Calculated properties

PBEsol on r2SCAN geometries run on dinickel silicide (Ni2Si) (Pnma), vacancy-assisted Ti migration, Ni sublattice, paired with V_Ni, lattice parameters b < a < c (remark: not checked against measurements) finished: solute-vacancy binding energy (positive if they attract) = 0.28 eV